First-principles data

compound, symmetry, case, theory, remark, ground-state partial charge on germanium from Bader analysis [e], change in Ge Bader charge relative to the perfect crystal [e]
diamond-cubic germanium, "Fd3̄m, no. 227", "Ir_Ge defect, at the measured lattice, charge -1, atom: Ge with 1 Ir at 2.35 Å and 3 Ge at 2.44 to 2.49 Å, 2.3 Å from the defect", r2SCAN meta-GGA, the ground state's spin is unsure, 0.25, 0.25